DFT results

We ran MGGAC on Al2RuHf (space group F-43m) and found that its electron effective mass is 0.33 electron masses.
We ran r2SCAN meta-GGA on Pb2ScNaO6 (space group R3) and found that its electron effective mass is 0.41 electron masses.
We ran mBEEF on InScO3 (space group Pna2_1) and found that its electron effective mass is 0.39 electron masses.
When Cs2MnCl4Br2 (space group I4/mmm) is calculated with GGA-PBEsol, the electron effective mass is 0.86 electron masses.